HSE06@PBE predicts that monoclinic ordered WS1.5Se0.5 (Cm, No. 8) has a calculated lowest direct band-gap energy E_dir of 1.979 eV.